DFT results

SrCa3Au2O4Cl2 in Pm by HSE06 hybrid DFT => mean Ca–neighbor distance (3 nearest neighbors) 2.262 angstrom, mean Sr–neighbor distance (3 nearest neighbors) 2.373 angstrom
SrCaAuO2Cl in P2/m by HSE06 hybrid DFT => mean Ca–neighbor distance (3 nearest neighbors) 2.258 angstrom, mean Sr–neighbor distance (3 nearest neighbors) 2.400 angstrom